Computed values

We ran r²SCAN on Co substituting for Ni at the Σ5 (310)[001] symmetric tilt grain boundary in NiAl with the CsCl structure (substitutional at a Ni site 2.0 Å from the GB plane, one solute per 0.78 nm²) (remark: not checked against measurements) and found that its segregation energy from substitutional solution in the NiAl bulk (negative when the solute is bound) is 0.05 eV.